DFT results

Ca1 Cu4 P2(100) surface [P4<sub>2</sub>/mnm, tetragonal], top layer P, then Cu; r2SCAN; outward relaxation of surface P atoms relative to the slab center -0.07 angstrom